{"formula": "one V atom on free-standing graphene with a six-atom hole (one ring) whose 6 rim atoms are replaced by N", "case": "where it lands", "xc": "r2SCAN+rVV10", "Bader charge of V [e]": 1.32, "Hirshfeld moment of V [μB]": 3.10, "net spin moment [μB]": 3, "shortest V-N distance [Å]": 2.03}